Compound  Method  E_ads(O) from r2SCAN [eV]
(101̄0) C14 Fe₂Hf surface  r²SCAN  -3.225